First-principles data

fluorinated monoclinic HfO2(-111) with a surface F density of 18.3 × 10¹⁴ cm⁻², surface F atom (bonded to Hf; 0.5 Å below the adsorbate-free surface's top heavy atom) beside intact adsorbed NH3, surface coverage 0.76 nm⁻² by r2SCAN ΔSCF on r2SCAN+rVV10 geometries (remark: its lab check passed, but had no case like this; the surface is metastable, as it has a lower form; a bond of the surface opens) → F 1s core-level binding energy (CLBE, from the surface's pre-adsorption vacuum level, aligned to one measured peak) 691.21 eV